First-principles data

Q: What does r2SCAN+rVV10 give for rhombohedral GeSb$_{2}$SnTe$_{5}$ in No. 160 ((0001) plane strained biaxially by -3.6%, remaining dimensions unchanged)?
A: The energy relative to the unstrained cell is 26.16 meV/atom and the mean in-plane stress, positive in tension is -3.809 GPa.

Task: estimate the PBEsol result for tetragonal ordered Hf$_{0.5}$Zr$_{0.5}$O$_{2}$ in No. 88 ((001) plane strained biaxially by +4.5%, remaining dimensions unchanged).
Answer: energy relative to the unstrained cell 76.09 meV/atom and mean in-plane stress, positive in tension 22.84 GPa

Task: estimate the PET-OMat-S (machine-learned potential) result for Hf2TiC3 in P2/m (-3.6% biaxial strain in the (001) plane, other dimensions held).
Answer: energy relative to the unstrained cell 59.04 meV/atom and mean in-plane stress, positive in tension -24.32 GPa

Task: estimate the GFN1-xTB (tight binding) result for WMoS2Se2 in P3m1 (-3.6% biaxial strain in the (0001) plane) (remark: doubtful: it relaxed to a cell whose proportions differ from the given one's by over 8%).
Answer: energy relative to the unstrained cell 29.85 meV/atom and mean in-plane stress, positive in tension -7.812 GPa

Q: What does PBE give for trigonal ordered In$_{0.5}$Al$_{0.5}$P in No. 156 (biaxially strained by +1% in the (0001) plane)?
A: The energy relative to the unstrained cell is 2.176 meV/atom and the mean in-plane stress, positive in tension is 1.467 GPa.

Q: What does PET-OMAD-S (machine-learned potential) give for orthorhombic zinc metasilicate in No. 72 (biaxially strained by -0.75% in the (001) plane)?
A: The energy relative to the unstrained cell is 0.310 meV/atom and the mean in-plane stress, positive in tension is -0.245 GPa.

Task: estimate the PET-OMat-S (machine-learned potential) result for rhombohedral Co$_{3}$Fe$_{3}$Ge$_{4}$Li in No. 160 (biaxially strained by +0.5% in the (11$\bar{2}$0) plane).
Answer: energy relative to the unstrained cell 0.543 meV/atom and mean in-plane stress, positive in tension 1.352 GPa

Task: estimate the SevenNet-0 (machine-learned potential) result for BaSrZr2O6 in Amm2 (-2.4% uniaxial strain along [001]).
Answer: energy relative to the unstrained cell 5.169 meV/atom and uniaxial stress, positive in tension -4.464 GPa